First-principles data

Crystal  Case  Functional  Remark  Result
Si(100)-(2×1), with one H on each dimer atom  surface Si atom (bonded to 4 Si, and to Cu of the adsorbate; 1.2 Å below the adsorbate-free surface's top heavy atom) beside the adsorbed product of the step Si-H* + Cu(hfac)2 → Si-Cu(hfac)* + Hhfac, coverage 0.85 per nm²  r²SCAN ΔSCF on r²SCAN+rVV10 geometries  its lab check passed, but had no case like this; the product may have lower forms  BE(Si 2p3/2) relative to E_vac of the surface prior to adsorption (single-line experimental calibration) 104.13 eV; Si 2p3/2 binding energy shift relative to the substrate peak 0.28 eV; initial-state component of the Si 2p3/2 binding energy shift with respect to the substrate line 0.25 eV; final-state contribution to the Si 2p3/2 core-level shift relative to the substrate peak 0.03 eV
clean (0001) surface of β-Si3N4  surface Si atom (bonded to 3 N, and to C of the adsorbate; 0.3 Å below the adsorbate-free surface's top heavy atom) beside reacted hexafluoroacetylacetone (enol) (split into C5HF6O2 (on N and Si) and H (on N)), adsorption density 0.67 nm⁻²  HSE06 ΔSCF on r²SCAN+rVV10 geometries  its lab check passed, but had no case like this; the surface is metastable, as it has a lower form; other products may be lower  BE(Si 2p3/2) relative to E_vac of the surface prior to adsorption (single-line experimental calibration) 107.19 eV; Si 2p3/2 binding energy shift relative to the substrate peak 0.38 eV